Calculated properties

[GGA-PBEsol] HfNiSi (P4/nmm): E_form = -0.90 eV per atom
[r²SCAN] ZnWN2 (P63mc): E_form = -0.44 eV per atom
[SevenNet-0 (machine-learned potential)] Cd1 Mg1 O4 Zn2 (Cmmm, #65): E_form = -1.57 eV per atom
[revTPSS] C4 Ge1 Pb2 Si3 (I-4m2, #119) (remark: doubtful: it includes the strain energy of another functional's geometry): E_form = 0.67 eV per atom
[r²SCAN] LaEu3Po4 (Pm-3m): E_form = -1.65 eV per atom
[r²SCAN-L] Al1 Ga3 N2 P2 (Cmm2, #35): E_form = -0.46 eV per atom
[GGA-PBEsol] F1 O1 Pr1 (P4/nmm, #129): E_form = -3.64 eV per atom
[MS-PBEl] TaNb2Mn3 (P4/mmm): E_form = -0.22 eV per atom